{"compound": "lone Pd adatom at a B-type step edge on the Pd(111) surface", "method": "transition-state theory on RPBE with PBEsol's prefactor", "remark": "the same calculation in r2SCAN+rVV10 missed its lab check on barriers; the slab's magnetism may be an artefact", "intralayer hop rate per path on the terrace, 25 °C [s⁻¹]": 2.5e+10, "intralayer hop rate per path on the terrace, 100 °C [s⁻¹]": 5.9e+10}
{"compound": "Fe monomer at an A step (square microfacet) on Re(0001)", "method": "transition-state theory on r²SCAN+rVV10", "remark": "this method missed its lab check on barriers", "intralayer hop rate per path on the terrace, 25 °C [s⁻¹]": 1.9e+08, "intralayer hop rate per path on the terrace, 100 °C [s⁻¹]": 1.3e+09, "intralayer hop rate per path on the terrace, 250 °C [s⁻¹]": 1.2e+10, "intralayer hop rate per path on the terrace, 400 °C [s⁻¹]": 4e+10}